| compound | system | method | remark | core-level Hf 4f7/2 binding energy (from the vacuum level of the adsorbate-free surface, calibrated to one measured line) [eV] |
|---|---|---|---|---|
| hydroxyl-covered monoclinic HfO2(-111) with OH densities of 2.3 nm⁻² (terminal) and 2.3 nm⁻² (bridging) | surface Hf atom (bonded to 6 O, and to I of the adsorbate; 1.8 Å below the adsorbate-free surface's top heavy atom; one of 2 alike) beside intact adsorbed SiI4, coverage 0.76 per nm² | r2SCAN ΔSCF on r2SCAN+rVV10 geometries | its lab check passed, but had no case like this; partly dissociated, with a bond stretched by over 18%; its calibration, in a metal, may not carry over; at best metastable, as a reacted form is lower; less sure for a transition metal in a compound | 21.39 |